Calculated properties

the study of a defect in HSE06 (with r²SCAN+rVV10's lattice and size correction) run on Cu2HgGeTeSe3 [Cm], interstitial H finished: HSE06 defect formation energy of interstitial hydrogen in the +1 charge state (Fermi level at the VBM, H₂ gas reservoir) = 1.17 eV
the study of a defect in HSE06 (with r²SCAN's lattice and size correction) run on monoclinic gallium sesquioxide, H interstitial finished: HSE06 defect formation energy of interstitial hydrogen in the +1 charge state (Fermi level at the VBM, H₂ gas reservoir) = -2.29 eV
the study of a defect in HSE06 (with r²SCAN's lattice and size correction) run on orthorhombic BaSi2 [Pnma], interstitial H finished: HSE06 defect formation energy of interstitial hydrogen in the +1 charge state (Fermi level at the VBM, H₂ gas reservoir) = 0.40 eV
the study of a defect in HSE06 (with r²SCAN+rVV10's lattice and size correction) run on Al₂Ge₅O₁₃ [P1̄, No. 2], H interstitial finished: HSE06 defect formation energy of interstitial hydrogen in the +1 charge state (Fermi level at the VBM, H₂ gas reservoir) = -2.37 eV